Computed values

clean TiN(100), inhibitor layer of butylphosphonic acid (bound by BuPO3H2 → PC4H10O3* + ½ H2), cell footprint 1.78 nm²; rev-vdW-DF2//r²SCAN+rVV10 (remark: r2SCAN+rVV10 missed its lab check on layers' densities and losses; its electronic state is in doubt); reaction energy per added molecule (from 0 to 0.6 per nm²): -2.82 eV; reaction energy per added molecule (from 0.6 to 1.1 per nm²): -3.63 eV; reaction energy per added molecule (from 1.1 to 1.7 per nm²): -3.25 eV; reaction energy per added molecule (from 1.7 to 2.2 per nm²): -3.38 eV; reaction energy per added molecule (from 2.2 to 3.4 per nm²): -2.95 eV; reaction energy per added molecule (from 3.4 to 3.9 per nm²): -2.93 eV
O-site N dopant in a-Ga2O3, for EF at the conduction band minimum and ½N2 and ½O2 reservoirs, at the oxygen site formerly bound to gallium at 1.83, 1.91 and 1.92 Å; HSE06 (remark: a learned potential made the glass; not checked against measurements, and a related check on crystals missed; a single hole may be bound too weakly; one site in one model); formation energy (charge 0): 4.45 eV
the gas-phase reaction [BH2(OH)]2 → 2 BH2(OH); r²SCAN-D4//PBE0-D3(BJ) (remark: not checked against measurements); dissociation enthalpy at 298 K: 33.8 kJ/mol
gas-phase reaction e + ScCl3(AsH3) → ScCl2(AsH3) + Cl⁺ + 2e; r²SCAN-D4//ωB97X-D3(BJ) (remark: not checked against measurements); thermochemical threshold energy at 0 K: 18.35 eV